Simulation summary

Within revPBE+D3(BJ), AgAuO in P4/mmm (at 2.5 GPa) is found to have an electronic density of states near the Fermi level (within about 0.2 eV) of 0.228 states/eV per atom and an average electron speed at the Fermi level of 7.858 10⁵ m/s.

Within rev-vdW-DF2, tetragonal LaPd2P2 in I4/mmm (+3.6% equibiaxial strain in (001), other strain components zero) is found to have an electronic density of states near the Fermi level (within about 0.2 eV) of 0.312 states/eV per atom.

Within DFT-PBEsol, AgTlSe2 in R3m is found to have an electronic density of states near the Fermi level (within about 0.2 eV) of 0.289 states/eV per atom, an average electron speed at the Fermi level of 3.344 10⁵ m/s and a total energy with respect to the P3m1 structure of -10.76 meV atom⁻¹.

Within DFT-r2SCAN, CrHfCN in P4/mmm is found to have an electronic density of states near the Fermi level (within about 0.2 eV) of 0.234 states/eV per atom, an average electron speed at the Fermi level of 5.959 10⁵ m/s, a spin polarization near the Fermi level of 43.17 % and a highest spin moment of any atom of 2.723 μB.

Within SCAN, PbGe in P-3m1 is found to have an electronic density of states near the Fermi level (within about 0.2 eV) of 0.151 states/eV per atom.

tetragonal RuCu2 in I4/mmm was studied in DFT (LDA), where its electronic density of states near the Fermi level (within about 0.2 eV) equals 0.825 states/eV per atom and its average electron speed at the Fermi level equals 4.264 10⁵ m/s.

Within DFT-PBEsol, cubic Ag2CuSn in Fm-3m is found to have an electronic density of states near the Fermi level (within about 0.2 eV) of 0.216 states/eV per atom, an average electron speed at the Fermi level of 11.90 10⁵ m/s, an elastic tensor component C11 of 95.76 GPa, an elastic tensor component C12 of 107.6 GPa and an elastic tensor component C44 of 42.79 GPa.

Within DFT (LDA), a sheet of TaS2 is found to have an electronic density of states near the Fermi level (within about 0.2 eV) of 0.493 states/eV per atom.

Within DFT-PBE, hexagonal Sc2AlP3 in P-6m2 is found to have an electronic density of states near the Fermi level (within about 0.2 eV) of 0.183 states/eV per atom.

half-Heusler ErNiSb in F-43m was studied in DFT-PBEsol, where its electronic density of states near the Fermi level (within about 0.2 eV) equals 5.537 states/eV per atom, its average electron speed at the Fermi level equals 0.360 10⁵ m/s, its spin polarization near the Fermi level equals -95.55 % and its highest spin moment of any atom equals 2.615 μB.

tetragonal KSnO3 in P4mm ([100], [001] shear strain component = +5.4%) was studied in DFT-r2SCAN, where its electronic density of states near the Fermi level (within about 0.2 eV) equals 0.992 states/eV per atom, its strain energy equals 3.819 meV atom⁻¹ and its τ equals 1.370 GPa.

orthorhombic PdPtGeSi in Pmn2_1 was studied in PW91, where its electronic density of states near the Fermi level (within about 0.2 eV) equals 0.245 states/eV per atom.

cubic Cu3GaN in Pm-3m (at a pressure of 5 GPa) was studied in DFT-PBEsol, where its electronic density of states near the Fermi level (within about 0.2 eV) equals 0.365 states/eV per atom.

hexagonal Zr3WN4 in P-6m2 was studied in RPBE, where its electronic density of states near the Fermi level (within about 0.2 eV) equals 0.395 states/eV per atom.

Within DFT (LDA), tetragonal Au2Cu2InAg in I4mm is found to have an electronic density of states near the Fermi level (within about 0.2 eV) of 0.343 states/eV per atom.

tetragonal ThPb in I4_1/amd was studied in r²SCAN+SOC, where its electronic density of states near the Fermi level (within about 0.2 eV) equals 0.901 states/eV per atom and its average electron speed at the Fermi level equals 3.644 10⁵ m/s.